First-principles data

At the r2SCAN+U level, Fe4O7 in C2/c, #15 shows a density of 4.94 g cm⁻³ and an energy above the lowest-energy combination of other phases of 137 meV per atom.
According to r2SCAN+rVV10, BiPtTiO6 in P312 has a density of 8.71 g cm⁻³, an energy above the lowest-energy combination of other phases of 258 meV per atom, a cohesive energy of 4.95 eV/atom and a total density of states (TDOS) at E_F of 0.45 per eV per atom.
At the r2SCAN+rVV10 level, Au2Sn2O3 in Pm, #6 shows a density of 11.12 g cm⁻³, an energy above the lowest-energy combination of other phases of 44 meV per atom, a cohesive energy of 4.53 eV/atom and a total density of states (TDOS) at E_F of 0.12 per eV per atom.
According to r2SCAN+rVV10, BiSc3O6 in R-3, #148 (NSP calculation) has a density of 5.47 g cm⁻³ and a cohesive energy of 6.42 eV/atom.
According to r2SCAN+rVV10, HfZrSnO6 in P-1, #2 has a density of 7.62 g cm⁻³, an energy above the lowest-energy combination of other phases of 51 meV per atom and a cohesive energy of 6.85 eV/atom.
At the r2SCAN+rVV10 level, Er(OH)Se in C2/m, #12 shows a density of 7.00 g cm⁻³ and an energy above the lowest-energy combination of other phases of -18 meV per atom.
At the r2SCAN level, V2Tc8Mn6Ru8AlSi7 in Fm-3m, #225 shows a density of 9.05 g cm⁻³, an energy above the lowest-energy combination of other phases of -1 meV per atom, a cohesive energy of 5.71 eV/atom and a total density of states (TDOS) at E_F of 0.29 per eV per atom.
At the r2SCAN+rVV10 level, LaTh2 in P-3m1, #164 shows a density of 10.36 g cm⁻³, a cohesive energy of 5.62 eV/atom and a total density of states (TDOS) at E_F of 1.413 per eV per atom.